Simulation summary

At the hybrid DFT (HSE06) level, monoclinic Al3Zr5HfN3 (Cm) (same cell size and shape as HfZr5Ga3N3) shows a density of states within about 0.4 eV of the Fermi level of 0.307 states/eV per atom. According to DFT (LDA), tetragonal Zr2Ge (I4/mcm) has a density of states within about 0.4 eV of the Fermi level of 0.554 states/eV per atom.